Relaxed structures from a DFT study of Rh(CO) adsorbed on Si-terminated MnP-type RhSi(011) (axes b < a < c) precovered with 15.2 Si per nm²

They can include metastable forms and reference structures, such as a clean host or a free molecule. Learned potentials proposed many of the starting structures, and made any amorphous part.

A slab (CORh49Si72), relaxed in rev-vdW-DF2 with the first 48 atoms held:
123
Lattice="13.2151 0 0 -5.5688 11.9845 0 0 0 25" pbc="T T F"
Si 12.645 1.027 6
Si 5.431 1.414 6
Si 7.949 4.023 6
Si 0.735 4.41 6
Si 3.253 7.019 6
Si 9.255 7.406 6
Si -1.443 10.016 6
Si 4.559 10.403 6
Rh 10.353 0.718 6.726
Rh 1.421 2.201 6.726
Rh 5.657 3.714 6.726
Rh 9.94 5.197 6.726
Rh 0.961 6.71 6.726
Rh 5.244 8.194 6.726
Rh -3.735 9.707 6.726
Rh 0.548 11.19 6.726
Rh 3.475 0.243 6.992
Rh 7.711 1.756 6.992
Rh -1.221 3.239 6.992
Rh 3.015 4.752 6.992
Rh 7.298 6.235 6.992
Rh -1.681 7.748 6.992
Rh 2.602 9.231 6.992
Rh 6.838 10.744 6.992
Si 3.701 2.543 7.718
Si 9.702 2.93 7.718
Si -0.995 5.539 7.718
Si 5.006 5.926 7.718
Si 7.524 8.535 7.718
Si 0.31 8.922 7.718
Si 2.828 11.531 7.718
Si -4.386 11.918 7.718
Si 0.161 2.173 8.795
Si 6.162 2.559 8.795
Si 8.68 5.169 8.795
Si 1.466 5.556 8.795
Si 3.984 8.165 8.795
Si -3.23 8.552 8.795
Si -0.712 11.161 8.795
Si 5.289 11.548 8.795
Rh 6.848 0.35 9.521
Rh 11.084 1.863 9.521
Rh 2.152 3.346 9.521
Rh 6.388 4.859 9.521
Rh -2.544 6.343 9.521
Rh 1.692 7.856 9.521
Rh 5.975 9.339 9.521
Rh -3.004 10.852 9.521
Rh 4.233 1.406 9.825
Rh 8.446 2.919 9.822
Rh -0.471 4.398 9.774
Rh 3.759 5.918 9.777
Rh 8.052 7.401 9.789
Rh -0.95 8.906 9.785
Rh 3.357 10.404 9.785
Rh 7.583 11.921 9.781
Si 8.243 9.72 10.45
Si 9.082 0.728 10.513
Si 1.943 1.077 10.505
Si 4.428 3.712 10.492
Si 10.464 4.076 10.48
Si -0.286 6.695 10.52
Si 5.761 7.072 10.482
Si 1.045 10.099 10.459
Si 11.648 0.752 11.579
Si 0.957 3.38 11.578
Si 6.945 3.722 11.636
Si 9.44 6.34 11.596
Si 2.218 6.737 11.553
Si 4.762 9.357 11.597
Si -2.459 9.763 11.622
Si 5.673 0.379 11.66
Rh 2.437 9.042 12.211
Rh -1.342 3.096 12.32
Rh 2.951 4.593 12.326
Rh 7.105 6.054 12.325
Rh 6.775 10.515 12.289
Rh -1.762 7.524 12.377
Rh 8.794 8.504 12.431
Rh 3.297 0.088 12.468
Rh 7.625 1.552 12.55
Rh 9.203 4.07 12.545
Rh -0.222 10.017 12.536
Rh 4.085 11.518 12.503
Rh 0.668 1.11 12.598
Rh 4.955 2.564 12.553
Rh 0.301 5.565 12.591
Rh 4.484 7.126 12.565
Si 10.032 1.803 13.286
Si 2.681 2.369 13.304
Si 5.239 4.87 13.319
Si -2.072 5.344 13.261
Si 0.61 7.845 13.299
Si 6.528 8.261 13.313
Si -4.268 10.807 13.296
Si 1.825 11.183 13.406
Si 3.163 8.251 14.307
Si -0.754 1.945 14.431
Si -1.047 11.268 14.425
Si 1.831 4.49 14.512
Si -0.495 4.232 14.736
Si 6.689 10.389 14.746
Si 6.594 1.381 14.795
Si 3.529 6.023 14.834
Si 7.11 6.135 14.756
Si -2.048 7.651 14.829
Si 2.506 0.398 14.902
Si 9.067 4.881 14.895
Si 9.107 8.679 14.899
Si 4.673 11.457 14.887
Si 8.566 2.632 15.012
Si 4.88 2.905 15.064
Si -0.179 9.024 15.167
Si 2.955 10.154 15.665
Rh 0.881 11.201 15.743
Si 10.562 1.552 15.869
Si 2.653 2.59 15.861
Si -2.129 5.533 15.921
Si 6.94 8.239 15.878
Si -4.466 10.772 15.902
Si 5.374 5.032 15.95
C 0.358 11.732 17.519
O 5.628 0.14 18.56

A slab (CORh49Si72), relaxed in rev-vdW-DF2 with the first 48 atoms held:
123
Lattice="13.2151 0 0 -5.5688 11.9845 0 0 0 25" pbc="T T F"
Si 12.645 1.027 6
Si 5.431 1.414 6
Si 7.949 4.023 6
Si 0.735 4.41 6
Si 3.253 7.019 6
Si 9.255 7.406 6
Si -1.443 10.016 6
Si 4.559 10.403 6
Rh 10.353 0.718 6.726
Rh 1.421 2.201 6.726
Rh 5.657 3.714 6.726
Rh 9.94 5.197 6.726
Rh 0.961 6.71 6.726
Rh 5.244 8.194 6.726
Rh -3.735 9.707 6.726
Rh 0.548 11.19 6.726
Rh 3.475 0.243 6.992
Rh 7.711 1.756 6.992
Rh -1.221 3.239 6.992
Rh 3.015 4.752 6.992
Rh 7.298 6.235 6.992
Rh -1.681 7.748 6.992
Rh 2.602 9.231 6.992
Rh 6.838 10.744 6.992
Si 3.701 2.543 7.718
Si 9.702 2.93 7.718
Si -0.995 5.539 7.718
Si 5.006 5.926 7.718
Si 7.524 8.535 7.718
Si 0.31 8.922 7.718
Si 2.828 11.531 7.718
Si -4.386 11.918 7.718
Si 0.161 2.173 8.795
Si 6.162 2.559 8.795
Si 8.68 5.169 8.795
Si 1.466 5.556 8.795
Si 3.984 8.165 8.795
Si -3.23 8.552 8.795
Si -0.712 11.161 8.795
Si 5.289 11.548 8.795
Rh 6.848 0.35 9.521
Rh 11.084 1.863 9.521
Rh 2.152 3.346 9.521
Rh 6.388 4.859 9.521
Rh -2.544 6.343 9.521
Rh 1.692 7.856 9.521
Rh 5.975 9.339 9.521
Rh -3.004 10.852 9.521
Rh 4.222 1.407 9.835
Rh 8.448 2.925 9.812
Rh -0.483 4.392 9.796
Rh 3.755 5.926 9.765
Rh 8.055 7.414 9.818
Rh -0.937 8.919 9.813
Rh 3.361 10.399 9.809
Rh 7.573 11.915 9.792
Si 9.107 0.727 10.495
Si 1.948 1.062 10.517
Si 4.429 3.721 10.48
Si 10.466 4.069 10.504
Si -0.278 6.695 10.519
Si 5.765 7.077 10.473
Si 8.226 9.73 10.502
Si 1.079 10.073 10.458
Si 5.636 0.424 11.586
Si 11.663 0.804 11.585
Si 0.923 3.369 11.576
Si 6.923 3.765 11.618
Si 9.437 6.366 11.604
Si 2.231 6.78 11.587
Si 4.799 9.366 11.597
Si -2.435 9.8 11.624
Rh 2.906 4.555 12.259
Rh 7.107 6.074 12.332
Rh -1.766 7.542 12.392
Rh 2.499 9.083 12.395
Rh 6.772 10.569 12.415
Rh 3.342 0.121 12.549
Rh 0.687 1.125 12.531
Rh 7.649 1.586 12.463
Rh -1.336 3.106 12.453
Rh 4.47 7.059 12.496
Rh 8.809 8.557 12.492
Rh -0.197 10.066 12.501
Rh 4.141 11.565 12.519
Rh 4.944 2.595 12.591
Rh 9.19 4.086 12.551
Rh 0.289 5.576 12.616
Si 1.84 11.272 13.137
Si 0.581 7.868 13.249
Si 9.991 1.848 13.324
Si 2.632 2.384 13.334
Si -2.085 5.359 13.29
Si -4.12 10.857 13.32
Si 5.191 4.904 13.351
Si 6.513 8.295 13.353
Si 1.839 4.65 14.431
Si 3.819 8.4 14.407
Si 6.287 1.456 14.471
Si -0.62 11.422 14.484
Si 12.166 2.015 14.648
Si 7.181 11.697 14.631
Si -0.474 4.281 14.806
Si 7.105 6.106 14.767
Si -2.017 7.715 14.835
Si 8.3 2.692 14.888
Si 9.033 4.887 14.885
Si -4.003 8.872 14.93
Si 2.921 0.435 15.021
Si 3.563 6.163 14.973
Rh 5.647 9.892 15.041
Si 4.046 11.625 14.998
Si -0.139 9.163 15.125
Si 4.74 2.992 15.161
Si 2.245 10.007 15.164
Si 7.203 8.156 15.843
Si 2.511 2.654 15.865
Si -2.169 5.582 15.933
Si 10.138 1.693 15.969
Si 5.385 5.064 15.993
Si -4.207 10.987 15.958
C 5.32 10.002 16.889
O 5.09 10.02 18.02

A slab (CORh49Si72), relaxed in rev-vdW-DF2 with the first 48 atoms held:
123
Lattice="13.2151 0 0 -5.5688 11.9845 0 0 0 25" pbc="T T F"
Si 12.645 1.027 6
Si 5.431 1.414 6
Si 7.949 4.023 6
Si 0.735 4.41 6
Si 3.253 7.019 6
Si 9.255 7.406 6
Si -1.443 10.016 6
Si 4.559 10.403 6
Rh 10.353 0.718 6.726
Rh 1.421 2.201 6.726
Rh 5.657 3.714 6.726
Rh 9.94 5.197 6.726
Rh 0.961 6.71 6.726
Rh 5.244 8.194 6.726
Rh -3.735 9.707 6.726
Rh 0.548 11.19 6.726
Rh 3.475 0.243 6.992
Rh 7.711 1.756 6.992
Rh -1.221 3.239 6.992
Rh 3.015 4.752 6.992
Rh 7.298 6.235 6.992
Rh -1.681 7.748 6.992
Rh 2.602 9.231 6.992
Rh 6.838 10.744 6.992
Si 3.701 2.543 7.718
Si 9.702 2.93 7.718
Si -0.995 5.539 7.718
Si 5.006 5.926 7.718
Si 7.524 8.535 7.718
Si 0.31 8.922 7.718
Si 2.828 11.531 7.718
Si -4.386 11.918 7.718
Si 0.161 2.173 8.795
Si 6.162 2.559 8.795
Si 8.68 5.169 8.795
Si 1.466 5.556 8.795
Si 3.984 8.165 8.795
Si -3.23 8.552 8.795
Si -0.712 11.161 8.795
Si 5.289 11.548 8.795
Rh 6.848 0.35 9.521
Rh 11.084 1.863 9.521
Rh 2.152 3.346 9.521
Rh 6.388 4.859 9.521
Rh -2.544 6.343 9.521
Rh 1.692 7.856 9.521
Rh 5.975 9.339 9.521
Rh -3.004 10.852 9.521
Rh 7.577 11.914 9.744
Rh 4.218 1.403 9.848
Rh 8.443 2.927 9.809
Rh -0.475 4.399 9.791
Rh 3.755 5.915 9.772
Rh 8.062 7.408 9.806
Rh -0.939 8.916 9.811
Rh 3.353 10.392 9.8
Si 9.087 0.737 10.484
Si 1.925 1.062 10.549
Si 4.422 3.714 10.499
Si 10.461 4.075 10.49
Si -0.286 6.695 10.527
Si 5.782 7.066 10.46
Si 8.253 9.728 10.468
Si 1.062 10.084 10.476
Si 11.661 0.797 11.55
Si 5.638 0.397 11.615
Si 0.933 3.369 11.586
Si 6.918 3.75 11.631
Si 9.431 6.358 11.605
Si 2.209 6.737 11.571
Si 4.786 9.351 11.597
Si -2.425 9.803 11.63
Rh 2.915 4.56 12.325
Rh 6.799 10.564 12.264
Rh -1.359 3.101 12.376
Rh 7.116 6.065 12.352
Rh -1.777 7.545 12.391
Rh 2.474 9.031 12.367
Rh 7.638 1.561 12.496
Rh 9.18 4.068 12.539
Rh 4.476 7.054 12.465
Rh 8.81 8.549 12.479
Rh 4.124 11.508 12.453
Rh 3.316 0.103 12.567
Rh 0.659 1.121 12.617
Rh 4.941 2.579 12.604
Rh 0.274 5.575 12.632
Rh -0.164 10.067 12.551
Si 6.52 8.322 13.236
Si 9.985 1.801 13.291
Si -2.114 5.356 13.281
Si 0.563 7.855 13.296
Si -4.16 10.804 13.314
Si 1.898 11.227 13.274
Si 2.64 2.358 13.366
Si 5.224 4.882 13.37
Si 3.642 8.208 14.328
Si 6.255 1.394 14.5
Si 1.767 4.518 14.479
Si -0.697 11.401 14.516
Si 7.08 11.663 14.517
Si 12.227 2.076 14.551
Si -0.543 4.341 14.836
Si 7.025 6.131 14.819
Si -2.25 7.743 14.806
Si 4.768 11.371 14.827
Si 8.312 2.561 14.925
Si 8.928 4.816 14.869
Si 3.483 5.995 14.936
Si 2.792 0.333 15.035
Si 8.848 8.78 15.001
Si -0.254 9.118 15.142
Si 4.708 2.933 15.18
Si 2.307 10.025 15.296
Si 6.547 8.31 15.59
Si 10.254 1.523 15.828
Si 2.489 2.565 15.894
Si -2.298 5.599 15.902
Si 5.329 5.007 16.011
Si -4.414 10.918 15.956
Rh 4.478 9.465 16.152
C 4.9 10.321 17.827
O 5.176 10.847 18.814
